* ZnInAlTe2Se2 (space group P1, no. 1): r2SCAN+rVV10 and r2SCAN maximum thickness-shear electromechanical coupling coefficient k² 0.8 %, maximum effective transverse piezoelectric coefficient e_31,f 0.14 C/m², largest energy harvesting figure of merit e_31,f²/ε 0.19 GPa
* hafnium titanium platinum antimonide Hf2TiPt4Sb4 (space group I-42m, no. 121): r²SCAN maximum thickness-shear electromechanical coupling coefficient k² 0.1 %, maximum effective transverse piezoelectric coefficient e_31,f 0.09 C/m², largest energy harvesting figure of merit e_31,f²/ε 0.04 GPa
* GeO (space group P212121, no. 19): r²SCAN maximum thickness-shear electromechanical coupling coefficient k² 4.8 %, maximum effective transverse piezoelectric coefficient e_31,f 0.53 C/m², largest energy harvesting figure of merit e_31,f²/ε 2.3 GPa
* BaCaMgSbAs (space group Cmc21): r2SCAN+rVV10 and r2SCAN maximum thickness-shear electromechanical coupling coefficient k² 1.5 %, maximum effective transverse piezoelectric coefficient e_31,f 0.24 C/m², largest energy harvesting figure of merit e_31,f²/ε 0.39 GPa
* wurtzite BN: r²SCAN maximum thickness-shear electromechanical coupling coefficient k² 1.5 %, maximum effective transverse piezoelectric coefficient e_31,f 0.73 C/m², largest energy harvesting figure of merit e_31,f²/ε 8.9 GPa
* BiB2O4F (space group P32): r²SCAN maximum thickness-shear electromechanical coupling coefficient k² 2.8 %, maximum effective transverse piezoelectric coefficient e_31,f 0.29 C/m², largest energy harvesting figure of merit e_31,f²/ε 0.6 GPa
* copper zirconium tungsten sulfide Cu6ZrWS8 (space group F-43m, no. 216): r²SCAN maximum thickness-shear electromechanical coupling coefficient k² 1.3 %, maximum effective transverse piezoelectric coefficient e_31,f 0.17 C/m², largest energy harvesting figure of merit e_31,f²/ε 0.47 GPa
* β-NaFeO2-type LiGaS2: r²SCAN maximum thickness-shear electromechanical coupling coefficient k² 1.7 %, maximum effective transverse piezoelectric coefficient e_31,f 0.24 C/m², largest energy harvesting figure of merit e_31,f²/ε 0.89 GPa